1. cubic perovskite NiTlF3: hybrid DFT (HSE06) lattice parameter a 4.117 Å, crystallographic density Dx 7.614 g cm⁻³, mean nearest-neighbor separation 2.229 Å, shortest Ni nearest-neighbour distance 2.059 Å, maximum first-shell Ni–neighbour separation r_max 2.059 Å; vs experiment: a = 4.1 Å (cubic perovskite, after heat treatment under high pressure)
2. SrO2 [I4/mmm], -2% [100] uniaxial strain: MACE-MPA-0 (machine-learned potential) elastic strain energy 2.205 meV per atom, uniaxial stress (tension positive) -2.345 GPa
3. Fe2YCaO5 [P4/mmm]: HSE12s D(E) averaged from about 0.2 eV below to about 0.2 eV above EF 0.030 states/eV per atom, spin polarization ratio near the Fermi energy -100 %, max. atomic spin moment ms 4.038 μB
4. C3H12AlN [R3m], (11-20) plane strained biaxially by +3.6%: rVV10 theoretical smallest valence-to-conduction band gap at the same k-point 5.263 eV